First-principles data

Within DFT-r2SCAN, Fe_Pd (site 1 of 2) in YPd4Au3 [No. 51] (1 in 16) is found to have a substitution energy of 1.2 eV.
Within HSE06+D3(BJ), Pb_In in In2Bi2Se5 [No. 164] (1 in 14) (remark: doubtful: it includes the strain energy of another functional's geometry) is found to have a substitution energy of -0.3 eV.
Se substituting for Te in La6IrTe2 [P31m] (1 in 6) was studied in PET-OMat-S (machine-learned potential), where its substitution energy equals -0.2 eV.
Within DFT-r2SCAN, Fe_Rh (site 2 of 2) in RhSi3As2 [No. 1] (1 in 6) is found to have a substitution energy of 2.1 eV.
Sb_Se in Th2N2Se [No. 164] (1 in 6) was studied in DFT-PBEsol, where its substitution energy equals 3.4 eV.
Ga_In in AgInSe2 [No. 166] (1 in 7) was studied in AM05 (remark: doubtful: it includes the strain energy of another functional's geometry), where its substitution energy equals 0.2 eV.
Within rVV10, Se_S (site 1 of 4) in WSnS2Te2 [No. 1] (1 in 8) is found to have a substitution energy of 0.5 eV.
As substituting for Al (next to 9 Al and 3 Mo) in MoAl5 [R-3c] (1 in 40) was studied in DFT-PBEsol, where its substitution energy equals 0.9 eV.
Tl substituting for In (11-fold site) in Pt2In3 [P-3m1] (1 in 18) was studied in DFT-PBEsol, where its substitution energy equals 0.9 eV.
Al substituting for Cd in Pb2CdSnSe4 [P2/m] (1 in 4) was studied in MACE-MPA-0 (machine-learned potential), where its substitution energy equals -0.1 eV.
Au_Ag (next to 10 Ag and 2 Ni) in NiAg8 [No. 139] (1 in 24) was studied in DFT-r2SCAN, where its substitution energy equals -0.3 eV.
Li_Cd in CdAs2 [No. 98] (1 in 8) was studied in DFT-r2SCAN, where its substitution energy equals -0.1 eV.
Ge_Ga in CaPtPdGa2 [No. 119] (1 in 10) was studied in PET-MAD-S 1.6 (machine-learned potential) (remark: doubtful: it relaxed to a cell whose proportions differ from the given one's by over 8%), where its substitution energy equals 0.1 eV.
Within DFT-PBEsol, P substituting for Se (3-fold site) in CuBSe2 [C2/m] (1 in 16) is found to have a substitution energy of 0.7 eV.
Within PET-OMAD-S (machine-learned potential), Mo_Ti in Zr3Ti3Ge2P [No. 189] (1 in 9) is found to have a substitution energy of 0.7 eV.
Au_Mg (site 3 of 3) in Mg9In4 [No. 87] (1 in 27) was studied in PET-OMAD-S (machine-learned potential), where its substitution energy equals -0.7 eV.
Ni_Cu in tetragonal CuCr2O4 [No. 141] (1 in 4) was studied in optPBE-vdW (remark: doubtful: it includes the strain energy of another functional's geometry), where its substitution energy equals 0.1 eV.
As_Si (site 3 of 5) in VCoNi3Si7 [No. 38] (1 in 14) was studied in DFT-HSE06, where its substitution energy equals 1.0 eV.
Within TM, Zn substituting for Li in NaLiPo [P4/nmm] (1 in 8) (remark: doubtful: it includes the strain energy of another functional's geometry) is found to have a substitution energy of 2.2 eV.
Zr_Hf (site 1 of 2) in Hf5TiN6 [No. 155] (1 in 20) was studied in PET-OMat-S (machine-learned potential), where its substitution energy equals 0.0 eV.
Ni_Co in HfFeCo4 [No. 216] (1 in 16) was studied in DFT-r2SCAN, where its substitution energy equals 0.0 eV.
As substituting for Ge in GeSi11 [R3] (1 in 4) was studied in DFT (LDA) (remark: doubtful: it includes the strain energy of another functional's geometry), where its substitution energy equals 0.3 eV.
Ge_Cd in wurtzite CdS (1 in 18) was studied in optB88-vdW (remark: doubtful: it includes the strain energy of another functional's geometry), where its substitution energy equals 1.3 eV.
Sb_Pb (site 1 of 6) in Pb6SSe2Te3 [No. 156] (1 in 18) was studied in r2SCAN+rVV10, where its substitution energy equals 1.7 eV.